Calculated properties

According to r²SCAN, N3Y2Zr (space group No. 164) has a net magnetic moment of 0.00 μB per atom.
According to r²SCAN, Ca3La3(BO3)5 (space group P63mc) has a bulk modulus of 121 GPa.
According to r2SCAN+rVV10, from the Fermi surface, CsNb2S4 (space group No. 58) has a mean plasma frequency of 2.10 eV.
According to r²SCAN, FLaTe(10-13) (space group No. 194) has a surface energy of 0.63 J/m².